At the GGA-PBEsol level, MnCoTe₂ in Pmma, no. 51 (-2% (001) biaxial strain) (remark: doubtful) shows an energy relative to the unstrained cell of 7.084 meV/atom.
At the rigid-ion Morse (force field) level, ZrTiO4 in I-4m2 (-2.4% uniaxial strain along [110]) shows an energy relative to the unstrained cell of 4.568 meV/atom and a uniaxial stress, positive in tension of -4.668 GPa.
According to PET-OMat-S (machine-learned potential), Cd₂Hg₂S₃Se in P3m1, no. 156 (-1% (10-10) biaxial strain) has an energy relative to the unstrained cell of 1.208 meV/atom and a mean in-plane stress, positive in tension of -0.709 GPa.
According to PET-MAD-S 1.6+D3(BJ) (machine-learned potential), stannite Cu2CdSnSe4 in I-42m (+2% uniaxial strain along [110]) has an energy relative to the unstrained cell of 1.663 meV/atom and a uniaxial stress, positive in tension of 1.108 GPa.